DFT results

## TaNi7 (P-6m2, no. 187)
DFT (r2SCAN) results
elastic constant (C11): 359 GPa
elastic constant (C12): 182 GPa
elastic constant (C13): 146 GPa
elastic constant (C33): 389 GPa
elastic constant (C44): 66.6 GPa

## NaLuS2 (R-3m)
DFT (r2SCAN) results
shear modulus: 36.6 GPa
Young's modulus: 89.0 GPa
Poisson ratio: 0.22
density: 5.04 g/cm³
hydrostatic bulk modulus: 51.2 GPa
universal anisotropy index: 0.39

## Ac2GeBr2 (R-3m, no. 166)
r2SCAN+rVV10 results
mean electron effective mass: 0.44 m_e

## Os3Be17 (Im-3, no. 204)
DFT (r2SCAN) results
electrons outside the atoms per formula unit: 1.46

## Rb2Pu2O7 (P21/c, no. 14)
r2SCAN+U results
energy above hull: 17 meV/atom
density: 6.73 g/cm³

## Sr2Cu(AsO4)2 (C2/m, no. 12)
DFT (r2SCAN) results
distance to the next valence band of its spin: 0.58 eV

## BaMg2Ga3 (Cmcm, no. 63)
DFT (r2SCAN) results
volume: 24 Å³/atom

## Hf4ZnC2N (R-3m, no. 166)
DFT (r2SCAN) results
nearest neighbours (Hf–C): 2.27 Å
nearest neighbours (Hf–N): 2.32 Å
nearest neighbours (Hf–Zn): 2.86 Å

## K3TlIn2Br6 (C2/m)
r2SCAN+rVV10 results
electron mass (at 19° from [10−1]): 0.66 m_e
electron mass (across that direction): 0.38 m_e

## C4H6O2N2 (P21/c, no. 14)
r2SCAN with spin–orbit coupling results
valence spin splitting: 0.00 meV
valence spin splitting coefficient α: 0.00 eV Å
conduction spin splitting: 0.00 meV
conduction spin splitting coefficient α: 0.00 eV Å

## Pt2CuSn4 (R-3m, no. 166)
DFT (r2SCAN) results
interband ε2 (3 eV): 13
interband ε2 (5 eV): 7.3

## EuY2TaO7 (Cmcm, no. 63)
DFT (r2SCAN) results
net magnetic moment: 0.5 μB/atom